| Crystal | Symmetry | Case | Functional | Remark | Result |
|---|---|---|---|---|---|
| wurtzite ZnO | P6_3mc | Pb_Zn | r2SCAN | - | Pb–O nearest-neighbour bond length for charge +2 2.08 Å; Pb displacement from the ideal lattice site, charge state +2 0.03 Å; Pb–O nearest-neighbour bond length for charge +1 2.18 Å; Pb displacement from the ideal lattice site, charge state +1 0.04 Å; Pb–O nearest-neighbour bond length for charge 0 2.28 Å; Pb displacement from the ideal lattice site, charge state 0 0.11 Å |
| m-ZrO2(-111) hydroxylated with 4.5 bridging OH nm⁻² | - | reaction O-[C4H12NSi]* + Zr(NMe2)4 → O-Zr(NMe2)3* + [C4H12NSi]NMe2* (Zr(NMe2)4 = tetrakis(dimethylamido)zirconium) at a full inhibitor layer of bis(dimethylamino)dimethylsilane (bound by SiMe2(NMe2)2 + H* → SiC4H12N* + C2H7N; 2.3 per nm²), less one molecule per cell,, 1.33 nm² periodic slab model | r2SCAN+rVV10 | an unconfirmed saddle | d(Si–N) of the reacting pair at the TS 1.90 Å; d(Zr–O) of the reacting pair at the TS 2.18 Å; d(Si–O) of the reacting pair at the TS 2.39 Å; d(Zr–N) of the reacting pair at the TS 2.43 Å |
| amorphous Si3N4, surface groups: 4.3 NH2/nm² + 4.3 NH/nm² | - | reaction Mo(CO)6 → Mo(CO)5* + CO at a full inhibitor layer of 2,2,6,6-tetramethyl-3,5-heptanedione (enol) (bound by Hthd + NH2* → C11H19O2* + NH3; 1.7 per nm²), less one molecule per cell,, supercell area 1.16 nm², p_gas = 10 Pa | transition-state theory on r2SCAN+rVV10 | not checked against measurements; its edge-sharing tetrahedra may be unusually reactive; one patch of a glass that a learned potential made; the reference layer relaxed to a lower form; the slab has a lower form; with estimated vibrations | Arrhenius activation energy of the reaction from the adsorbed state at 250 °C 1.22 eV; log10(A / s⁻¹) for the reaction from the adsorbed state at 250 °C 12.2; base-10 logarithm of the unimolecular rate constant from the adsorbed state in s⁻¹ at 250 °C 0.4; log10 of the reverse rate constant in s⁻¹ at 250 °C 8.9; log10 of the reactive sticking coefficient at 250 °C -10.7 |
| reaction SiOCH(CH2N(CH3)2)(CH3)* → dmap* + Si* on Ni/Si-terminated NiSi(010) (axes b < a < c) | - | dmap: 1-dimethylamino-2-propoxide | rev-vdW-DF2 | not checked against measurements | energy of reaction with all species adsorbed separately -0.28 eV |
| Hf0.5Zr0.5O2:Sc (Pca2₁, 6.25% cation-site substitution, 1.56% of O sites vacant for charge balance) | - | -1% biaxially strained (111) film, disorder represented by a single Hf15Zr15Sc2O63 SQS, concerted polarization flip along the tetragonal pathway | PBEsol | not checked against measurements | energy barrier for polarization reversal 44.7 meV per formula unit; energy difference between the reversed and initial states at fixed dopant positions 5.0 meV per formula unit; P_s along c (ΔP/2) 52.4 μC/cm2 |
| cubic Si | Fd-3m | Si-site Sn impurity at the Frank partial bounding an extrinsic stacking fault, Burgers vector 1/3⟨111⟩, line along ⟨110⟩, fault plane (111), core structure: 5/7 ring, with every atom fourfold, one defect per 15.4 Å of line | r2SCAN | - | d_NN(Sn), bulk, q = 0 2.53 Å; Löwdin charge of Sn in the bulk, charge state 0 0.17 e; ΔV_rel (bulk, q = 0) 11.8 Å^3 |
| the gas-phase dissociative ionization e⁻ + PO(OH) → P(OH) + O⁺ + 2 e⁻ | - | - | CCSD(T)//ωB97X-D3(BJ) | not checked against measurements | thermodynamic threshold (T = 0 K) 20.58 eV |
| Sc–Ba pair (neutral atoms, isolated) | - | lowest-lying state found, taken as positive with the positive pole at Ba | scalar-relativistic r2SCAN | - | permanent dipole moment (PDM) at R = 0.6 Å -1.52 D; permanent dipole moment (PDM) at R = 0.7 Å -2.66 D; permanent dipole moment (PDM) at R = 0.8 Å -0.38 D; permanent dipole moment (PDM) at R = 0.9 Å 1.45 D; permanent dipole moment (PDM) at R = 1 Å 2.32 D; permanent dipole moment (PDM) at R = 1.1 Å 2.11 D |